Simulation summary

PrSF (P4/nmm) by DFT (r2SCAN) → heat capacity per unit mass at constant volume and 298 K 0.355 kJ/(kg K)
SmRbTe2 (R-3m) by r2SCAN+rVV10 → heat capacity per unit mass at constant volume and 298 K 0.200 kJ/(kg K)